Calculated properties

formula, symmetry, functional, elastic constant C33 [GPa], elastic constant C44 [GPa], Poisson's ratio (Hill average), longitudinal speed of sound in a polycrystal [km/s], transverse speed of sound in a polycrystal [km/s], elastic Debye temperature [K]
tetragonal Sb1 Y1 Zn5, #123, PBEsol, 128.9, 29.89, 0.296, 4.080, 2.197, 271.1